PET-OMAD-S (machine-learned potential) predicts that Lu2NbVO8 in I-4 (remark: doubtful: the cell and its end members may not have kept one structure) has a mixing energy relative to LuVO4 and LuNbO4 in the I41/a structure of -0.080 meV per atom.